r²SCAN+rVV10 gives the reaction O-SiH2I* + N2O → O-SiHI(OH)* + N2 (oxidant's insertion; following O-H* + SiH2I2 → O-SiH2I* + HI; the grafted Si is bonded to one O of the surface) on hydroxylated α-cristobalite SiO₂(101) (single silanols, 4.9 OH/nm²) (periodic cell with a 1.63 nm² cross section) a calculated thin-slab Eg including surface states prior to reaction of 5.66 eV and a calculated thin-slab Eg at the TS including surface states of 2.16 eV.